First-principles data

crystal	symmetry	case	functional	remark	result
trigonal ordered Ga<sub>0.75</sub>Al<sub>0.25</sub>Se<sub>0.625</sub>S<sub>0.375</sub>	No. 156	under 2 GPa pressure	GW (G₀W₀@r2SCAN)	-	calculated band gap 1.77 eV
orthorhombic W<sub>3</sub>C (tritungsten carbide)	No. 62	constrained to the Cr<sub>3</sub>C lattice	DFT (PBEsol)	-	bulk modulus 1052 GPa
tetragonal Zr<sub>3</sub>MoCo<sub>2</sub>Cu<sub>2</sub>	No. 99	constrained to the Ti<sub>3</sub>MoCo<sub>2</sub>Cu<sub>2</sub> lattice	DFT (r2SCAN)	-	bulk modulus 275 GPa
MgAg2TeSe4	Imma	Imma order with 46% unlike pairs	WC	-	density of states within about 0.4 eV of the Fermi level 0.344 states/eV per atom
cubic V<sub>3</sub>Fe	No. 223	-	DFT (PBEsol)	-	volume 12.1 Å³ per atom
orthorhombic Ca<sub>2</sub>LaAuSe<sub>4</sub>	No. 65	-	hybrid DFT (HSE06)	-	volume 26.5 Å³ per atom
rhombohedral Y<sub>2</sub>ScInO<sub>6</sub>	No. 148	-	DFT (PBEsol)	doubtful	hole mass (harmonic mean over directions) 1.423 m_e
orthorhombic VPd<sub>5</sub>	No. 65	-2.4% equibiaxial strain in (100), other strain components zero	DFT (r2SCAN)	-	calculated band gap 0.00 eV